1. Cu2LaSrP2 (P-3m1), with the lattice vectors of SrLaPt2P2: DFT-HSE06 density of states within about 0.2 eV of the Fermi level 0.314 states/eV per atom
2. Li2RbBN2 (I4/mmm), with the lattice vectors of KLi2BN2: LDA+SOC calculated smallest direct gap 3.680 eV
3. Al2SiO5 (Cmcm): DFT-r2SCAN (remark: without LO-TO splitting) highest zone-center phonon 1005 cm-1
4. In4CuNi (P4/mmm), with the lattice vectors of NiAuIn4: DFT-HSE06 density of states within about 0.2 eV of the Fermi level 0.328 states/eV per atom
5. WZnCa2O6 (I4/m): DFT-PBEsol (remark: doubtful) birefringence (extraordinary less ordinary index) 0.013
6. SnCaBaF8 (Cm): r2SCAN+D3(BJ)-ATM highest zone-centre vibration of the computed cell 607.2 cm⁻¹, energy of mixing from Ca2SnF8 and Ba2SnF8 in the C2/m structure 20.58 meV/atom
7. SnZn4S5 (I4/mmm): PET-OMAD-S (machine-learned potential) lowest optical phonon at the zone centre (negative if imaginary) -56.64 cm⁻¹
8. Ga3AlIn2As6 (P1): r2SCAN+D3(BJ) (remark: doubtful: it includes the strain energy of another functional's geometry) formation energy -0.44 eV/atom
9. Sc2Se3 (P2_1/m): DD-r2SCANH calculated smallest direct gap 2.092 eV [observed: Sc2Se3 (Fddd): band gap = 2.13 eV]
10. InGa4P3Sb2 (R3m), +3% biaxial strain in the (0001) plane: DFT-PBEsol (remark: doubtful: differences from other cells or methods may come from unequal k-meshes, smearings or other settings; without LO-TO splitting) highest zone-center phonon 347 cm-1
11. TiO2 (Pmmn): DFT-r2SCAN density 3.865 g/cm³, mean distance to the nearest neighbour 1.864 Å, lattice constant a 3.019 Å, lattice constant b 3.715 Å [observed: TiO2 (phase not stated): density = 4.26 g/cm³ (theoretical density)]
12. Mo2Ti (Cmcm): optB88-vdW density of states within about 0.2 eV of the Fermi level 0.848 states/eV per atom
13. Lu3MgO (Pm-3m), biaxial ε∥ = +3%, (111) plane: DFT-r2SCAN lowest optical phonon at the zone centre (negative if imaginary) 95.63 cm⁻¹
14. SnHgNa2SeS3 (P1): DFT-HSE06 (remark: doubtful: it includes the strain energy of another functional's geometry) energy of mixing from Na2HgSnSe4 and Na2HgSnS4 in the I-4 structure 1.426 meV/atom
15. CaZrTeO6 (P312): DFT-PBEsol (remark: without LO-TO splitting) highest zone-center phonon 662 cm-1
16. ZnMnHg2S2Se2 (Cm): DFT-PBEsol (remark: not the ground state) density of states within about 0.4 eV of the Fermi level 0.051 states/eV per atom, spin polarisation near the Fermi level 75.32 %, largest spin moment on one atom 4.184 μB, energy of mixing from HgZnSSe and HgMnSSe in the Cm structure -9.318 meV/atom
17. ordered Ge0.75Si0.25 (P3m1), +2% (0001) biaxial strain, out-of-plane dimension fixed: DFT-r2SCAN (remark: doubtful: the gap is so narrow that the bands may be crossed or inverted) calculated smallest direct gap 0.059 eV
18. BiPbCu (F-43m), at p = 3 GPa: DFT-PBEsol lowest optical phonon at the zone centre (negative if imaginary) 81.21 cm⁻¹
19. ThTeF2 (Pmmn), -2.4% strain along [001], no Poisson relaxation: DFT-HSE06 calculated band gap 2.17 eV
20. Al4Ir5RuMo2 (I4/mmm), +0.8% strain applied along the [100] axis: r2SCAN+SOC density of states within about 0.4 eV of the Fermi level 0.290 states/eV per atom
21. Al4Ni5Hf (P4/mmm): DFT-PBEsol formation energy -0.61 eV/atom
22. Ag3Ni2La (P6/mmm): DFT-PBEsol density of states within about 0.2 eV of the Fermi level 0.359 states/eV per atom, shear modulus (Hill average) 48.72 GPa, Young's modulus (Hill average) 128.2 GPa, elastic constant C11 181.0 GPa, elastic constant C12 91.46 GPa, elastic constant C13 75.71 GPa
23. AgCu3Ca8 (P422): PET-MAD-S 1.6 (machine-learned potential) (remark: without LO-TO splitting) highest zone-center phonon 185 cm-1
24. PtSiS3 (C2/m): DFT-HSE06 calculated band gap 2.70 eV